DFT results

Bi₂TeS₂ (space group R3m) / r²SCAN+rVV10 / r2SCAN Boltzmann-transport lattice thermal conductivity κl along the best-conducting direction at 300 K: 2.12 W/mK
V₄Th₂SrBaO₁₂ (space group Pm) / r²SCAN+U / total magnetic moment per atom: 0.00 μ_B/atom
SnCo₂Zr₂Te (space group R3m) / r²SCAN+rVV10 / r2SCAN Boltzmann-transport lattice thermal conductivity κl along the best-conducting direction at 300 K: 17.32 W/mK
ReGa2Ge (space group P42/mnm) / r²SCAN / total magnetic moment per atom: 0.00 μ_B/atom